First-principles data

- CdSeSiTe2, sheet, parallel bilayer, Te-on-Si stacking: GGA-PBEsol (remark: doubtful) electron work function 4.5 eV
- HfSeTe, sheet, 180°-twisted bilayer, Te-on-Hf stacking: DFT-LDA (remark: doubtful) electron work function 5.2 eV
- WSTe, sheet, two layers, turned 180°, S over Te: DFT-LDA (remark: doubtful) electron work function 3.3 eV
- Ge2P2Te, sheet, two monolayers in the same orientation, phosphorus above phosphorus: PBE+D3 electron work function 4.9 eV
- ordered PtSe0.5Te0.5, sheet, 180°-twisted bilayer, Se-on-Te stacking: PBE+D3(BJ) (remark: doubtful) electron work function 4.5 eV
- ZrCl (zirconium monochloride), sheet, two monolayers in the same orientation, chlorine above chlorine: PBE+D2 electron work function 3.9 eV
- TlGaSeTe, sheet, two layers, turned 180°, Te over Se: PBE+D3(BJ) (remark: doubtful) electron work function 4.6 eV
- BiGeSbTe4, sheet, bilayer, 180° twist, Te above subsurface Te: DFT-LDA (remark: doubtful) electron work function 5.4 eV
- NbOS, sheet: optB86b-vdW (remark: doubtful) electron work function 6.1 eV
- In2Te3 (indium(III) telluride), sheet, parallel bilayer, Te-on-In stacking: DFT-LDA electron work function 5.5 eV
- TaS2 (tantalum disulfide), sheet, 180°-twisted bilayer with S in the hollow position: PBE+D3(BJ) electron work function 5.9 eV
- B2S2Te, sheet, two layers, parallel, S over S: revPBE+D3(BJ) electron work function 3.6 eV
- GeSb2Te4 (GST124), sheet, two stacked monolayers, same orientation, tellurium above deeper-lying tellurium: rev-vdW-DF2 (remark: doubtful) electron work function 4.4 eV
- Al2GeI2, sheet, bilayer, 180° twist, I on top of I: DFT-LDA electron work function 4.8 eV
- C (carbon), sheet, bilayer, parallel stacking, C above a hollow site: rev-vdW-DF2 (remark: doubtful) electron work function 4.4 eV
- VS2 (vanadium disulfide), sheet, bilayer, parallel stacking, S above a hollow site: PBE+D3(BJ) electron work function 5.9 eV